Computed values

A freestanding sheet of ordered TiS1.5Se0.5 was studied in DFT (PBEsol), where its formation energy from the elements equals -1.32 eV/atom.